crystal & space group & case & functional & result \\
\hline
Sr2Pt3AuSi4 & P-4m2 & - & AM05 & D(E) averaged from about 0.4 eV below to about 0.4 eV above E_F 0.430 states/eV per atom \\
ZrMo3S6Te2 & P3m1 & neutral molybdenum vacancy defect (Vac_{Mo}) (site 3 of 3), 36-atom cell, from the pure elements & r2SCAN+rVV10 & E_f 4.08 eV \\